an isolated pair of neutral He and Rb atoms, lowest electronic state found, relative to the separate atoms by scalar-relativistic CCSD(T) (remark: not checked against measurements) → pair potential V(r) at r = 0.7 Å 76.99 eV, pair potential V(r) at r = 0.8 Å 51.42 eV, pair potential V(r) at r = 0.9 Å 35.95 eV, pair potential V(r) at r = 1 Å 25.82 eV, pair potential V(r) at r = 1.1 Å 18.72 eV, pair potential V(r) at r = 1.2 Å 13.56 eV
F–Fe pair (neutral atoms, isolated), lowest-lying state found, measured from the free-atom dissociation limit by scalar-relativistic r2SCAN (remark: not checked against measurements) → pair potential V(r) at r = 0.125 Å 11313.7 eV, pair potential V(r) at r = 0.15 Å 8183.9 eV, pair potential V(r) at r = 0.2 Å 4645.8 eV, pair potential V(r) at r = 0.25 Å 2882.2 eV, pair potential V(r) at r = 0.3 Å 1922.7 eV, pair potential V(r) at r = 0.35 Å 1345.6 eV
an isolated pair of neutral Cu and Hg atoms, lowest electronic state found, relative to the separate atoms by scalar-relativistic r2SCAN (remark: not checked against measurements) → pair potential V(r) at r = 0.8 Å 481.5 eV, pair potential V(r) at r = 0.9 Å 295.7 eV, pair potential V(r) at r = 1 Å 186.5 eV, pair potential V(r) at r = 1.1 Å 119.3 eV, pair potential V(r) at r = 1.2 Å 76.62 eV, pair potential V(r) at r = 1.3 Å 49.01 eV
Zr–Pt pair (neutral atoms, isolated), lowest-lying state found, measured from the free-atom dissociation limit by scalar-relativistic ωB97M-V (remark: not checked against measurements) → pair potential V(r) at r = 0.8 Å 660.5 eV, pair potential V(r) at r = 0.9 Å 394.5 eV, pair potential V(r) at r = 1 Å 238.2 eV
Tc–Bi pair (neutral atoms, isolated), lowest-lying state found, measured from the free-atom dissociation limit by scalar-relativistic LDA (remark: not checked against measurements; lacks spin-orbit coupling, which matters here) → pair potential V(r) at r = 2 Å -0.125 eV, pair potential V(r) at r = 2.2 Å -2.761 eV, pair potential V(r) at r = 2.4 Å -3.396 eV
La–Os pair (neutral atoms, isolated), lowest-lying state found, measured from the free-atom dissociation limit by scalar-relativistic CCSD(T) (remark: not checked against measurements; less sure, as one determinant describes the pair poorly) → pair potential V(r) at r = 0.8 Å 844.5 eV
an isolated pair of neutral C and Xe atoms, lowest electronic state found, relative to the separate atoms by scalar-relativistic ωB97M-V (remark: not checked against measurements) → pair potential V(r) at r = 0.45 Å 944.4 eV, pair potential V(r) at r = 0.5 Å 708.2 eV, pair potential V(r) at r = 0.6 Å 410.6 eV, pair potential V(r) at r = 0.7 Å 250.8 eV, pair potential V(r) at r = 0.8 Å 162.3 eV, pair potential V(r) at r = 0.9 Å 108.7 eV
P–Ti pair (neutral atoms, isolated), lowest-lying state found, measured from the free-atom dissociation limit by scalar-relativistic LDA (remark: not checked against measurements) → pair potential V(r) at r = 1.6 Å -0.139 eV, pair potential V(r) at r = 1.8 Å -3.644 eV, pair potential V(r) at r = 2 Å -4.647 eV
N–Ca pair (neutral atoms, isolated), lowest-lying state found, measured from the free-atom dissociation limit by scalar-relativistic PBE0 (remark: not checked against measurements) → pair potential V(r) at r = 0.1 Å 10339.8 eV, pair potential V(r) at r = 0.125 Å 7263.6 eV, pair potential V(r) at r = 0.15 Å 5362.8 eV, pair potential V(r) at r = 0.2 Å 3174.2 eV, pair potential V(r) at r = 0.25 Å 2000.4 eV, pair potential V(r) at r = 0.3 Å 1325.5 eV
Cl–Ar pair (neutral atoms, isolated), lowest-lying state found, measured from the free-atom dissociation limit by scalar-relativistic ωB97M-V (remark: not checked against measurements) → pair potential V(r) at r = 1 Å 86.70 eV, pair potential V(r) at r = 1.1 Å 56.10 eV, pair potential V(r) at r = 1.2 Å 37.15 eV, pair potential V(r) at r = 1.3 Å 25.47 eV, pair potential V(r) at r = 1.4 Å 18.27 eV, pair potential V(r) at r = 1.5 Å 13.26 eV
Mn–Sn pair (neutral atoms, isolated), lowest-lying state found, measured from the free-atom dissociation limit by scalar-relativistic r2SCAN (remark: not checked against measurements) → pair potential V(r) at r = 0.3 Å 7992.0 eV, pair potential V(r) at r = 0.35 Å 5387.5 eV, pair potential V(r) at r = 0.4 Å 3768.1 eV, pair potential V(r) at r = 0.45 Å 2724.3 eV, pair potential V(r) at r = 0.5 Å 1999.9 eV, pair potential V(r) at r = 0.6 Å 1071.1 eV
H–Xe pair (neutral atoms, isolated), lowest-lying state found, measured from the free-atom dissociation limit by scalar-relativistic LDA (remark: not checked against measurements) → pair potential V(r) at r = 1.2 Å 6.735 eV, pair potential V(r) at r = 1.3 Å 4.589 eV, pair potential V(r) at r = 1.4 Å 3.154 eV, pair potential V(r) at r = 1.5 Å 2.176 eV, pair potential V(r) at r = 1.6 Å 1.499 eV, pair potential V(r) at r = 1.8 Å 0.685 eV